Compound & Symmetry & Method & Energy of formation [eV per atom] \\
\hline
BaIn2Sb2 & P63/mmc & r2SCAN+rVV10 & -0.7 \\